DFT results

Compound; Symmetry; Method; Bulk modulus [GPa]
MnZn3O4; P-43m, #215; rigid-ion Morse (force field); 133
YScZnNi; F-43m, #216; GGA-PBEsol; 88
ordered CdS0.8Se0.2; Cm, #8; Stillinger-Weber (force field); 59
La2NiInC; P4/mmm, #123; GGA-PBEsol; 85
TaWZr2C4; Pmm2; GGA-PBEsol; 257
Ag5In; R32, #155; GGA-PBEsol; 110
ScRhCu2; P4/mmm, #123; HSE; 139
AgZn2AlS2O2; Fmm2, #42; SevenNet-l3i5+D3(BJ) (machine-learned potential); 81
SrCdCu4O6; Pmm2, #25; GGA-PBEsol; 82
ordered Na0.5K1.5S; P-4m2, #115; MACE-MPA-0 (machine-learned potential); 17
Ba2SnPb3O6; P1, #1; GGA-PBEsol; 37
LiCaScF6; P3, #143; HSE; 89
Hg2Pd3; C2/m, #12; r²SCAN; 135
HfZr2As4; I-42d, #122; GGA-PBEsol; 128
ordered Sn0.5Ge0.5Pb3; P3m1, #156; PET-MAD-S 1.6 (machine-learned potential); 35
Ba2Ag3Ga; Pmm2, #25; GGA-PBEsol; 38
YIn2Cu3O6; C2/m; GGA-PBEsol; 130
ordered AlP0.5As0.25Sb0.25; Pmm2, #25; PET-OMAD-S+D3(BJ) (machine-learned potential); 74
SrCd2O3; Immm, #71; MACE-MPA-0 (machine-learned potential); 88
YSc2In3Se6; C2/m; MACE-MPA-0 (machine-learned potential); 34
GaB3As2PSb; Cm, #8; DFT-LDA; 114
Zr2NbAu; P4/mmm; MACE-MPA-0 (machine-learned potential); 113
ordered Mo2CSi0.5Ge0.5; P-6m2, #187; HSE; 245
In3PAsSb; Cm, #8; SevenNet-0 (machine-learned potential); 40